Computed values

When PbZn7O8 (P3m1) is calculated with r2SCAN+rVV10, the directional harmonic mean hole mass ⟨1/mh*⟩⁻¹ is 2.588 m0.